{"compound": "CuLaOTe", "space_group": "P4/nmm", "measured": "band gap = 2.4 eV (indirect)", "method": "DD-RSH-CAM with spin-orbit coupling", "calculated E_g [eV]": 2.41}
{"compound": "chalcopyrite As2BeSi", "space_group": "I-42d", "method": "a model fitted to full electron-phonon transport (PBEsol, on bands fitted to HSE06's, with spin-orbit coupling)", "maximum p-type power factor (direction-averaged, from a model fitted to full matrix elements) [μW/(cm K²)]": 35}
{"compound": "HoIn3", "space_group": "Pm-3m", "method": "r2SCAN", "remark": "4f levels left out", "calculated E_g [eV]": 0.00}
{"compound": "Rh6SnW", "space_group": "P4/mmm", "system": "(111) surface plane", "method": "r2SCAN", "electron work function [eV]": 4.50}